Simulation summary

formula, symmetry, theory, bulk modulus B [GPa]
trigonal Hg2AsI, "P3m1, trigonal", PET-MAD-S 1.6 (machine-learned potential), 27